Calculated properties

According to r2SCAN+rVV10, Al2BaO7Sb2 in No. 155 has a formation energy from the elements of -2.58 eV atom⁻¹.
According to r2SCAN+rVV10, CF5NOS in No. 62 has a formation energy from the elements of -1.19 eV atom⁻¹.
At the HSE06 level, CaHf4O12Sr3 in No. 6 shows a formation energy from the elements of -3.45 eV atom⁻¹.
At the r2SCAN+rVV10 level, Ge2O6Zr in No. 136 shows a formation energy from the elements of -2.42 eV atom⁻¹.
At the r2SCAN level, CaZnGe in P63/mmc shows a formation energy from the elements of -0.62 eV atom⁻¹.
At the r2SCAN level, Ba3NbO7Ta in No. 107 shows a formation energy from the elements of -3.09 eV atom⁻¹.
At the r2SCAN level, Ag8In2Sn in No. 12 shows a formation energy from the elements of -0.01 eV atom⁻¹.
According to r2SCAN, LuMn4Sc3Si4 in No. 6 has a formation energy from the elements of -0.67 eV atom⁻¹.
According to r2SCANh, Bi8LaO28Ta4Y3 in No. 10 has a formation energy from the elements of -2.45 eV atom⁻¹.
According to r2SCAN, AlC3Nb4 in No. 194 has a formation energy from the elements of -0.65 eV atom⁻¹.
At the r2SCAN level, RbGd2Se6 in Immm shows a formation energy from the elements of -1.44 eV atom⁻¹.
At the r2SCAN level, BSe3Zr3 in No. 11 shows a formation energy from the elements of -1.40 eV atom⁻¹.
According to r2SCAN, Mo2Ga2C in P-3m1 has a formation energy from the elements of 0.01 eV atom⁻¹.
At the r2SCAN level, Li2PtIn in F-43m shows a formation energy from the elements of -0.63 eV atom⁻¹.
According to r2SCAN, YNi3P2 in Pmmn has a formation energy from the elements of -1.00 eV atom⁻¹.
At the r2SCAN+rVV10 level, AgS2 in No. 14 shows a formation energy from the elements of 0.05 eV atom⁻¹.
At the r2SCAN0 level, Be31FeO32 in Fmm2 shows a formation energy from the elements of -2.96 eV atom⁻¹.
At the r2SCAN level, AlFe3Ga2Si3 in No. 63 (non-spin-polarized) shows a formation energy from the elements of -0.17 eV atom⁻¹.
At the r2SCAN0 level, olivine magnesium orthosilicate shows a formation energy from the elements of -3.13 eV atom⁻¹. In the lab, Mg2SiO4 (Pnma) shows a formation enthalpy of -2170.4 kJ/mol (forsterite, 298.15 K).
At the r2SCAN level, MgPtO3 in R-3 shows a formation energy from the elements of -1.58 eV atom⁻¹.
According to r2SCAN, Ga7Ni3 in No. 229 has a formation energy from the elements of -0.31 eV atom⁻¹.
According to r2SCAN+rVV10, TiGe in P213 has a formation energy from the elements of -0.49 eV atom⁻¹.
According to r2SCAN, BaCu2GeS4 in No. 152 has a formation energy from the elements of -0.97 eV atom⁻¹.
At the r2SCAN+rVV10 level, La3MnN5 in No. 140 shows a formation energy from the elements of -1.32 eV atom⁻¹.